DFT results

With MVS, we obtain for monoclinic Y$_2$Ge$_2$O$_7$ (yttrium pyrogermanate) (C2/m, no. 12) a calculated lowest direct band-gap energy E$_{dir}$ of 5.203 eV. Calculations on tetragonal Pb2AcNaS4 (#139) with optB88-vdW yield a V/N of 26.8 Å^3/atom. Calculations on tetragonal SrHfPt (P4/nmm, no. 129) with HSE12s (remark: without LO-TO splitting) yield a top zone-centre optical mode of 160 cm⁻¹. With rVV10, we obtain for FeGeO3 (Pmma) (on the lattice of CuGeO3) a lowest optical phonon frequency at Γ (imaginary shown as negative) of -40.12 cm⁻¹. With MACE-MPA-0 (machine-learned potential), we obtain for cubic Co$_2$AlSi (Fm$\bar{3}$m, no. 225) a formation energy of -0.58 eV/atom. With PET-OMat-S (machine-learned potential), we obtain for LaScO3 (P21/m) a K$_0$ of 88 GPa. Calculations on tetragonal ZrNi$_2$Si$_2$ (I4/mmm, no. 139) (-1.5% biaxial strain in the (110) plane) with r2SCAN meta-GGA (remark: without LO-TO splitting) yield a top zone-centre optical mode of 512 cm⁻¹. Calculations on tetragonal ordered In$_{0.25}$Al$_{0.75}$Sb (I$\bar{4}$2m, no. 121) (+1% biaxial strain in the (100) plane) with r2SCAN meta-GGA yield a static dielectric constant ε$_0$ of 12.8. Calculations on tetragonal AuB (I4/mmm, no. 139) with r2SCAN meta-GGA yield a lowest optical phonon frequency at Γ (imaginary shown as negative) of 80.14 cm⁻¹, a ρ$_{ab}$ (phonon-limited, 300 K) of 12.28 micro-ohm cm, an e-ph resistivity at 300 K (I ∥ c) of 25.99 micro-ohm cm, an electron-phonon coupling constant λ of 0.616 and an electron mean free path at 300 K of 7.645 nm. With DFT (PBEsol), we obtain for cubic MnGa$_4$ (Im$\bar{3}$m, no. 229) (+2% biaxial strain in the (111) plane) a V/N of 17.3 Å^3/atom. With DFT (PBEsol), we obtain for orthorhombic VMoGe$_4$ (Cmmm, no. 65) a DOS near E$_F$ (about ±0.2 eV) of 0.408 states/eV per atom, a Hill shear modulus of 127.8 GPa, a VRH-averaged elastic modulus E of 304.4 GPa, a direction-averaged Drude plasma frequency of 3.563 eV, a directionally averaged resistivity–mean free path product of 16.57 10⁻¹⁶ Ω m² and a Voigt-Reuss-Hill Poisson ratio ν$_{VRH}$ of 0.191. With DFT (PBEsol), we obtain for monoclinic Mg$_2$Sn$_2$P$_3$As (C2, no. 5) (+0.75% biaxial strain in the (001) plane) a lowest optical phonon frequency at Γ (imaginary shown as negative) of 73.63 cm⁻¹. With DFT-LDA, we obtain for dolomite-type BaB$_2$SnO$_6$ an average ε$_∞$ of 3.212, a polarization-averaged long-wavelength refractive index of 1.792 and an optical birefringence (extraordinary minus ordinary) of -0.116. Calculations on monoclinic In$_2$Te$_5$ (diindium pentatelluride) (C2/m, no. 12) with HSE06+D3(BJ) yield a m$_e$* of 0.26 m_0. With OFR2, we obtain for orthorhombic HfSiGe$_2$O$_8$ (Cmmm, no. 65) a calculated band gap of 2.46 eV. Calculations on Au2AgZn (P4/mmm) (at 6 GPa) with HISS yield a calculated band gap of 0.00 eV. Calculations on hexagonal gallium nitride with PBEsol on HSE06 bands with spin–orbit coupling yield a basal-plane μ$_p$ at 300 K of 67.02 cm²/(V s), a c-axis hole mobility at 300 K of 53.05 cm²/(V s), a mean in-plane hole mobility at 300 K (plane of strain) of 60.04 cm²/(V s) and a component of the hole mobility tensor normal to the strained plane at 300 K of 67.02 cm²/(V s). In experiments on GaN (P63mc), the hole mobility is 30 cm²/(V s) (wurtzite, 300 K), the hole mobility is 30 cm²/(V s) (wurtzite) and the hole mobility is 10 cm²/(V s). With optB86b-vdW, we obtain for face-centered cubic gold (-0.75% uniaxial strain along [111]) a DOS near E$_F$ (about ±0.2 eV) of 0.287 states/eV per atom, an avg. Fermi velocity v$_F$ of 13.38 10⁵ m/s, a direction-averaged Drude plasma frequency of 8.889 eV, an ab-plane unscreened plasma frequency of 8.890 eV, a c-axis Drude plasma frequency of 8.886 eV and a directionally averaged resistivity–mean free path product of 8.452 10⁻¹⁶ Ω m². As measured, unstrained Au (Fm-3m) has a plasma energy of 8.7 eV, a plasma energy of 9.02 eV (Drude fit to measurements, epsilon infinity taken as 1) and a plasma energy of 8.83 eV (optical constants). Calculations on monoclinic Sr$_2$SiF$_8$ (C2/m, no. 12) with r2SCAN+D4 yield a calculated band gap of 7.63 eV. With HSE06 hybrid DFT, we obtain for tetragonal SrPb$_2$Bi (P4/mmm, no. 123) (-1.6% biaxial strain in the (110) plane) a V/N of 31.2 Å^3/atom. Calculations on tetragonal NiAuSn$_4$ (P4/mmm, no. 123) with OFR2 yield a DOS near E$_F$ (about ±0.4 eV) of 0.457 states/eV per atom. With r2SCAN50, we obtain for rhombohedral AsCrF$_6$ (R$\bar{3}$, no. 148) a highest spin moment of any atom of 2.619 μ_B. Calculations on hexagonal Au$_5$Al (P$\bar{6}$2m, no. 189) with PET-OMat-S (machine-learned potential) yield a Hill shear modulus of 5.62 GPa, a VRH-averaged elastic modulus E of 16.61 GPa, an elastic stiffness constant C$_{11}$ of 128.4 GPa, an elastic stiffness constant C$_{12}$ of 125.9 GPa, an elastic stiffness constant C$_{13}$ of 119.0 GPa and an elastic stiffness constant C$_{33}$ of 173.4 GPa. With DFT (PBEsol), we obtain for hexagonal Sc$_2$SeP (P6$_3$/mmc, no. 194) an elastic stiffness constant C$_{33}$ of 184.1 GPa, an elastic stiffness constant C$_{44}$ of 83.84 GPa, a Voigt-Reuss-Hill Poisson ratio ν$_{VRH}$ of 0.222, a v$_L$ (polycrystal) of 6.532 km s⁻¹, a v$_t$ (polycrystal) of 3.907 km s⁻¹ and a Debye temperature derived from elastic moduli of 482.7 K. Calculations on cubic LiYAuIn (F$\bar{4}$3m, no. 216) (on the lattice of LiYAuAl) with DFT (PBEsol) (remark: without LO-TO splitting) yield a top zone-centre optical mode of 345 cm⁻¹. Calculations on tetragonal SrCa$_2$LaIr (P4/mmm, no. 123) with DFT-LDA yield a V/N of 34.2 Å^3/atom. With r2SCAN meta-GGA, we obtain for In2B3P5 (Imm2) a formation energy of -0.13 eV/atom. Calculations on orthorhombic AuAl (Pnma, no. 62) with TPSS (remark: doubtful: it includes the strain energy of another functional's geometry) yield a formation energy of -0.34 eV/atom. Experimentally, AuAl (phase not stated) has a formation enthalpy of -77.4 kJ/mol (assumed ordered). With r2SCAN meta-GGA, we obtain for monoclinic CsTlIn$_2$Cl$_4$ (P2/m, no. 10) a crystallographic density D$_x$ of 4.170 g/cm^3, a mean nearest-neighbour distance of 3.230 angstrom, a lattice parameter along the a axis of 8.002 angstrom, a length of lattice vector b of 4.657 angstrom, a unit cell dimension c of 8.043 angstrom and a lattice angle β of the conventional cell of 109.7 deg. Calculations on tetragonal CsRb$_2$KH$_4$ (P4/mmm, no. 123) with PET-OMAD-S (machine-learned potential) yield a Hill shear modulus of 8.58 GPa, a VRH-averaged elastic modulus E of 20.92 GPa, a highest Gamma-point phonon wavenumber of the calculated cell of 697.1 cm⁻¹, a Voigt-Reuss-Hill Poisson ratio ν$_{VRH}$ of 0.219, a v$_L$ (polycrystal) of 2.961 km s⁻¹ and a v$_t$ (polycrystal) of 1.776 km s⁻¹. With r2SCAN meta-GGA, we obtain for NaScSe2 (R3m) an average ε$_∞$ of 6.270 and a polarization-averaged long-wavelength refractive index of 2.504. With r2SCAN meta-GGA, we obtain for rhombohedral NaRhSSe (R3m, no. 160) a lattice parameter along the a axis of 3.675 angstrom, a unit cell dimension c of 19.82 angstrom, a crystallographic density D$_x$ of 5.090 g/cm^3 and a mean nearest-neighbour distance of 2.556 angstrom.